InS [R3m] by AFQMC => atomisation energy per atom 3.503 eV/atom